Simulation summary

formula, space group, system, functional, remark, net spin moment [μB per atom]
Fe3Pd5, P4/mmm, -, PBEsol+SOC, -, 1.3
rhombohedral Ni3Pt, R-3m, "(10-10) slab, 6.8 Å film", HISS, -, 0.8
trigonal AlNdGe2, P-3m1, -, r2SCAN meta-GGA, -, 0.8
orthorhombic Co3FeGe, Cmcm, "(001) slab, 4.0 Å film", optB88-vdW, -, 1.4
rhombohedral RuTaPb2O6, R-3, "(11-20) slab, 8.5 Å film", DFT (PBEsol), -, 0.1
orthorhombic GaAlMn2Ge2, Imma, -, HSE06 hybrid DFT, -, 1.2
NaFe2Sb2, I4/mmm, -, DFT-LDA, -, 0.9
cubic CoFeMnTi, F-43m, "(110) slab, 4.0 Å film", r2SCAN meta-GGA, doubtful, 1.5
rhombohedral AmRbO2F2, R-3m, "(11-20) slab, 6.3 Å film", DFT (PBEsol), -, 0.7
tetragonal CuNi4, I4/m, "(110) slab, 7.8 Å film", HSE12s, "doubtful: the cells may be in different spin or electronic states, so their differences needn't come from the stated change", 0.8
rhombohedral Pd3Fe, R-3m, "(11-20) slab, 4.1 Å film", DFT-LDA, -, 1.0
Ti3FeCo2, P4/mmm, -, r2SCAN+rVV10, doubtful, 0.3
Fe2Ir, C2/m, "(110) surface, 10.5 Å film", r2SCAN meta-GGA, -, 2.3
tetragonal AuNi, P4/nmm, "(001) slab, 13.9 Å film", DFT (PBEsol), -, 0.2
ScCr2Ga4, I4/mmm, "(101) surface, 7.8 Å film", DFT (PBEsol), doubtful, 0.0
tetragonal Mo2KRb5Se8, P-42m, -, r2SCAN meta-GGA, -, 0.1
orthorhombic Ni3Fe2Mn, Amm2, "(110) slab, 3.7 Å film", DFT (PBEsol), -, 1.9
CoAl, P213, "(001) surface, 6.8 Å film", r2SCAN meta-GGA, -, 0.4
Mn2Fe3Ni2, C2/m, "(100) surface, 4.9 Å film", HSE06 hybrid DFT, not the ground state, 2.6
monoclinic Sn2VS5Se, Cm, -, HSE06+D3(BJ), -, 0.1
monoclinic Pt6Rh2CoSc3, C2/m, -, DFT (PBEsol), -, 0.2
VMoW2O8, -, "film with its surfaces parallel to the (010) planes, about 10 Å thick (on the ordered crystal's own axes), with Se for the outermost O", r2SCAN meta-GGA, doubtful, 0.0
MnCoCdSi, P4mm, "(110) surface, 3.9 Å film", DFT-LDA, -, 0.9
CoAuIn, P3m1, "(11-20) surface, 4.4 Å film", DFT (PBEsol), -, 0.5
MnAsS4, C2/m, "sheet, 1 layer", r2SCAN meta-GGA, -, 0.4
monoclinic Pt2Co3Fe2, C2/m, -, DFT-LDA, -, 1.5
orthorhombic Co5Mn6Ge, Cmmm, "(010) slab, 6.0 Å film", DFT (PBEsol), -, 1.9
LiVF4, Cmmm, "(010) surface, 10.0 Å film", DFT (PBEsol), -, 0.3
orthorhombic Fe7Mn, Cmmm, "(100) slab, 6.9 Å film", HSE06 hybrid DFT, -, 3.0
Zn3Fe4, -, "film with its surfaces parallel to the (001) planes, about 10 Å thick ({100} on the underlying cubic axes), with In for the outermost Zn", DFT-LDA, -, 1.1
tetragonal MnTa2, I4/mmm, "(001) slab, 4.8 Å film", r2SCAN+SOC, -, 0.3
hexagonal Hg3Ce, P63/mmc, "(0001) slab, 7.4 Å film", DFT (PBEsol), -, 0.3